Simulation summary

Task: estimate the HSE06 hybrid DFT result for a phosphorus-for-carbon substitution adjacent to a vanadium-for-silicon substitution in 4H-carborundum (space group P6<sub>3</sub>mc, No. 186) (4H polytype, charge +1, spin 1/2, on the quasi-cubic site of C and the quasi-cubic site of Si, about Cs symmetry, nucleus: V with 4 C at 1.89 to 2.40 Å, 1 P at 2.31 Å and 1 Si at 2.63 Å, part of the defect and with the most spin).
Answer: Voronoi spin population of the atom 0.980 electrons, s contribution to the site's PAW-sphere spin magnetisation 0.008 electrons, p-orbital spin population in the atom's PAW sphere 0.001 electrons and d contribution to the site's PAW-sphere spin magnetisation 0.945 electrons